Computed values

1. NiP4O11 [P21/c]: r2SCAN+U magnetic moment at the Ni site 1.76 Bohr magnetons
2. Li8PuO6 [R-3, #148]: r2SCAN+U magnetic moment at the Pu site 3.57 Bohr magnetons
3. CsHgAl2Cl8 [R-3]: r2SCAN+rVV10 magnetic moment at the Hg site 0.42 Bohr magnetons
4. CeCuMgS3 [P21/m]: r2SCAN magnetic moment at the Ce site 0.99 Bohr magnetons
5. Sc4CBiSb [Cmcm, #63]: r2SCAN magnetic moment at the C site -0.05 Bohr magnetons
6. La2CuPuS5 [Cmc21]: r2SCAN magnetic moment at the Pu site 4.68 Bohr magnetons
7. Mn2Pd4InSn [R-3m]: r2SCAN magnetic moment at the Mn site 4.21 Bohr magnetons, magnetic moment at the Sn site -0.04 Bohr magnetons
8. C16H20CuMo6N6O22 [P-1, #2]: r2SCAN+rVV10 magnetic moment at the Cu site 0.73 Bohr magnetons
9. Ti3Fe8In [R3m, #160]: r2SCAN magnetic moment at the In site -0.08 Bohr magnetons
10. Eu4Re6O19 [I23, #197]: r2SCAN magnetic moment at the Eu site 6.34 Bohr magnetons
11. Sc4Co2CuZn [R-3m, #166]: r2SCAN magnetic moment at the Co site 1.40 Bohr magnetons, magnetic moment at the Cu site -0.04 Bohr magnetons, magnetic moment at the Zn site -0.05 Bohr magnetons
12. SrAgMnCl6 [P-31c, #163]: r2SCAN+U+rVV10 magnetic moment at the Ag site -0.21 Bohr magnetons, magnetic moment at the Mn site 4.17 Bohr magnetons, magnetic moment at the Cl site -0.04 Bohr magnetons
13. Ni5Rh6Ir [Cmmm]: r2SCAN magnetic moment at the Ir site 0.36 Bohr magnetons
14. Ti4NbBi4 [I4/m, #87]: r2SCAN magnetic moment at the Ti site 0.43 Bohr magnetons, magnetic moment at the Nb site -0.18 Bohr magnetons
15. Rb2PaSnTe4 [P2/m, #10]: r2SCAN+rVV10 magnetic moment at the Pa site 0.98 Bohr magnetons
16. Yb6Mn23 [Fm-3m, #225]: r2SCAN magnetic moment at the Yb site 0.17 Bohr magnetons
17. La2ScAs2 [P4/mbm, #127]: r2SCAN+rVV10 magnetic moment at the La site 0.05 Bohr magnetons, magnetic moment at the Sc site 0.22 Bohr magnetons
18. CeAsP4 [P21/m, #11]: r2SCAN magnetic moment at the Ce site 0.98 Bohr magnetons
19. Ca3EuI8 [R-3m, #166]: r2SCAN+rVV10 magnetic moment at the Eu site 6.92 Bohr magnetons
20. Co5Ni4Ir [P1]: r2SCAN magnetic moment at the Ir site 0.71 Bohr magnetons
21. Sr2MnPtO6 [I4/m, #87]: r2SCAN+U magnetic moment at the Mn site 2.87 Bohr magnetons, magnetic moment at the Pt site 0.11 Bohr magnetons
22. Gd2AuGe [Amm2, #38]: r2SCAN magnetic moment at the Ge site -0.11 Bohr magnetons
23. Zr6VGa2 [P-62m, #189]: r2SCAN magnetic moment at the V site -1.15 Bohr magnetons
24. Cs2RhCl4F2 [C2/m, #12]: r2SCAN+rVV10 magnetic moment at the Rh site 0.56 Bohr magnetons, magnetic moment at the F site 0.07 Bohr magnetons
25. Co6NiPt12 [R-3, #148]: r2SCAN magnetic moment at the Co site 2.20 Bohr magnetons, magnetic moment at the Ni site 0.92 Bohr magnetons
26. CsSrUCl6 [P-31c]: r2SCAN+U magnetic moment at the U site 2.72 Bohr magnetons
27. NbV3Cr4 [P4/mmm, #123]: r2SCAN magnetic moment at the Nb site -0.34 Bohr magnetons, magnetic moment at the Cr site 1.78 Bohr magnetons
28. MgNi5 [Cmmm, #65]: r2SCAN magnetic moment at the Mg site -0.04 Bohr magnetons
29. KPuVO5 [C2/c, #15]: r2SCAN magnetic moment at the Pu site 3.44 Bohr magnetons, magnetic moment at the V site 0.03 Bohr magnetons
30. CuHf2F11 [C2/c]: r2SCAN magnetic moment at the Cu site 1.26 Bohr magnetons
31. K3Cr(O2)4 [I-42m, #121]: r2SCAN magnetic moment at the Cr site 1.05 Bohr magnetons
32. CuMnRhSe4 [Imma]: r2SCAN magnetic moment at the Cu site -0.12 Bohr magnetons, magnetic moment at the Mn site 3.49 Bohr magnetons, magnetic moment at the Rh site -0.04 Bohr magnetons